Simulation summary

Crystal, Symmetry, System, Theory, Remark, Result
ordered WS1.5Se0.5, #7, "atomically thin sheet, 2L", vdW-DF3-opt2, doubtful, electron affinity 3.73 eV
Pd2Au7, P-31m, "In substituting for Au (next to 6 Au and 6 Pd), 1 in 21", r2SCAN, -, lattice constant a 5.007 Å; lattice constant c 7.048 Å; mean distance from the doped site to its 12 nearest neighbours 2.878 Å; change in volume per atom 0.602 %
GaSe, -, "Te_Se defect (site 1 of 3) in a sheet, 1 out of 18", mTASK, -, computed widest gap near the Fermi level 3.136 eV; computed gap between filled and empty levels 3.136 eV
ordered GaTe0.5Se0.5, #186, "atomically thin sheet, 2L", HLE16, -, hole mass (harmonic mean over directions) 3.080 m_e